Si, vacancy-In pair (Vac<sub>Si</sub>–In<sub>Si</sub>), charge -1, spin 1, about D3d symmetry, nucleus: Si with 4 Si at 2.35 to 2.36 Å, 3.91 Å from the atom with the most spin, mean of 12 alike | HSE06 (remark: rough, as it's sensitive to the k-mesh; the isotropic part lacks core polarization) | isotropic ²⁹Si hyperfine coupling a: -4.96 MHz | axial ²⁹Si hyperfine coupling b (A∥ = a + 2b): -1.30 MHz
4H-SiC (space group P6<sub>3</sub>mc), interstitial Fe atom (Fe<sub>i</sub>), 4H polytype, charge 0, spin 1, about C3v symmetry, nucleus: Si with 4 C at 1.84 to 1.88 Å, 3.67 Å from the atom with the most spin | r²SCAN on HSE06 geometries (remark: the isotropic part lacks core polarization) | isotropic ²⁹Si hyperfine coupling a: 9.48 MHz | axial ²⁹Si hyperfine coupling b (A∥ = a + 2b): -0.01 MHz
beta-Si3N4 (space group P63/m), Si on N's site next to a vacancy of N, charge -3, spin 1/2, on the N site with 3 Si at a mean 1.74 Å and the N site with 3 Si at a mean 1.74 Å, about C1 symmetry, nucleus: Si with 4 N at 1.71 to 1.75 Å, 3.23 Å from the atom with the most spin | HSE06 (remark: the isotropic part lacks core polarization) | isotropic ²⁹Si hyperfine coupling a: -51.6 MHz | axial ²⁹Si hyperfine coupling b (A∥ = a + 2b): -2.75 MHz